Computed values

Q: What does HSE06 hybrid DFT give for orthorhombic MgBe₂O₃ in Imm2, No. 44?
A: The computed band gap E_g is 6.88 eV.

Task: estimate the HSE06 hybrid DFT result for cubic Ca₃PbSe₄ in Pm3̄m, No. 221.
Answer: computed band gap E_g 1.43 eV